* CdSe (P63mc), In on Cd's site at the I2 stacking fault on (0001), charge +1: HSE06 on r2SCAN geometries (VASP) (remark: not checked against measurements; uncertain by about 0.01 eV from the potential step across the fault) dopant segregation energy at the site closest to the fault plane, taken from the side of the polar fault with the lower dopant energy, negative values meaning segregation is favored 0.026 eV, minimum segregation energy over sites near the planar fault, for the side of the polar fault on which the defect has the lower energy, negative if bound to the fault -0.001 eV
* Sn in place of one Si atom 0.4 Å below the Sc-terminated ScSi(010) surface, axes c < a < b: r2SCAN+rVV10 on rescaled rev-vdW-DF2 geometries (remark: the same calculation in rev-vdW-DF2 missed its lab check on pure metals; reference state: run without spin, though it may be magnetic) seg. energy (ref. like site at depth 5.4 Å, negative favors this site) -0.58 eV